Simulation summary

Compound  Space group  Case  Method  Result
rhombohedral AlInO₆Sc₂  No. 146  at 2 GPa  r²SCAN  volumetric change -1.000 %
monoclinic AlGaIn₂Lu₂N₆  No. 6  -  MACE-MPA-0+D3(BJ) (machine-learned potential)  V/N 11.4 Å3/atom